monoclinic MgHg2Te3 (magnesium mercury telluride) (Cc, #9), temperature: 300, mass of: Hg, mass: 65.4; Boltzmann equation in r2SCAN+rVV10, with Hg's mass set to 65.4; mean lattice thermal conductivity at 300 K by the Boltzmann equation in r2SCAN, with one element's mass changed 0.79 W/(m K); lattice thermal conductivity in its best direction at 300 K by the Boltzmann equation in r2SCAN, with one element's mass changed 0.82 W/(m K); lattice thermal conductivity in its worst direction at 300 K by the Boltzmann equation in r2SCAN, with one element's mass changed 0.75 W/(m K); ratio of the best direction's lattice thermal conductivity to the worst's at 300 K by the Boltzmann equation in r2SCAN, with one element's mass changed 1.09; mean lattice thermal conductivity with one isotope of each element at 300 K by the Boltzmann equation in r2SCAN, with one element's mass changed 0.79 W/(m K); mean width of the phonons, as a share of their frequency, at 300 K by the Boltzmann equation in r2SCAN, with one element's mass changed 4.62 %
Zn4TeSe3 (R3m), (11-23) surface; r²SCAN; surface energy 0.48 J/m2
tetragonal AsCuGa2Se2(0 0 1) (I-4m2, #119); r²SCAN (remark: may be polar); surface energy 1.14 J/m2
hexagonal Zn4Al2O7 (zinc aluminum oxide) (P63/mmc, #194); r²SCAN; energy of formation -2.21 eV/atom